## hydroxylated β-Ga2O3(010), with 5.8 terminal OH and 5.8 bridging OH per nm², C atom (in C2H6Al; bonded to 3 H and Al; C-Al 1.99 Å) of the adsorbed product of the step O-H* + AlMe3 → O-AlMe2* + CH4, coverage 0.73 per nm²
r2SCAN on r2SCAN+rVV10 geometries results
remark: the product may have lower forms
atoms-in-molecules (AIM) charge on C in the ground state: -0.62 e
QTAIM charge of C in the presence of the core hole, including the hole's charge: -1.31 e
gain in QTAIM electron population of the adsorbate due to the core hole (exaggerates the charge transfer): 0.13

## 4H-SiC, Ir substitutional on Si, 4H structure, charge state +1, at the silicon site coordinated by 4 carbon atoms at 1.88 to 1.89 Å
r2SCAN results
mean QTAIM charge q(C) of 4 atoms 2.0 Å from the centre of the defect: -2.07 e
mean QTAIM charge q(Si) of 10 atoms 3.1 Å from the centre of the defect: 2.73 e
QTAIM charge of a single C atom 3.1 Å away from the defect centre: -2.70 e
mean QTAIM charge q(C) of 3 atoms 3.6 Å from the centre of the defect: -2.73 e

## clean m-HfO2(001), C atom (bonded to 3 H and Si, and to Hf of the surface) of intact adsorbed SiMe4, adsorption density 0.95 nm⁻²
r2SCAN on r2SCAN+rVV10 geometries results
remark: the surface is metastable, as it has a lower form
atoms-in-molecules (AIM) charge on C in the ground state: -0.81 e
QTAIM charge of C in the presence of the core hole, including the hole's charge: -1.48 e
gain in QTAIM electron population of the adsorbate due to the core hole (exaggerates the charge transfer): 0.14

## dried amorphous SiO2 surface with strained, exposed Si and a free OH density of 1.4 nm⁻², C atom (bonded to H and 2 C; C-C 1.36 to 1.44 Å; one of 2 alike) of intact adsorbed MgCp2, adsorption density 0.69 nm⁻²
r2SCAN on r2SCAN+rVV10 geometries results
remark: one small patch, and a learned potential made the glass; the surface is metastable, as it has a lower form; partly dissociated, with a bond stretched by over 18%; at best metastable, as a reacted form is lower
atoms-in-molecules (AIM) charge on C in the ground state: -0.08 e
QTAIM charge of C in the presence of the core hole, including the hole's charge: -1.22 e
gain in QTAIM electron population of the adsorbate due to the core hole (exaggerates the charge transfer): 0.12
initial-state C 1s CLS range over like atoms (max − min): 0.18 eV

## Ru(0001) with 1 ML of H in fcc sites, C atom (in a molecule with no bond to the surface; bonded to 2 H, N and C; one of 2 alike) of intact adsorbed trimethyl(pyrrolidino)silane, adsorption density 0.99 nm⁻²
r2SCAN on r2SCAN+rVV10 geometries results
remark: the hole is probably overscreened in this small cell
QTAIM charge of C in the presence of the core hole, including the hole's charge: -0.73 e
gain in QTAIM electron population of the adsorbate due to the core hole (exaggerates the charge transfer): 0.25